First-principles data

* wet chemical oxidation of the Si-Si bond of SiH$_2$F-SiH$_3$ (Si cluster model) with aqueous H$_2$O$_2$, 3 further explicit waters, etchant at 1 mol/L, multistep oxidation: ωB97M-V/C-PCM//B3LYP-D4 (remark: this method missed its lab check; the change with temperature is unreliable) log10 of the Eyring rate per bond in s⁻¹ (80 °C, 1 mol/L of etchant) -3.2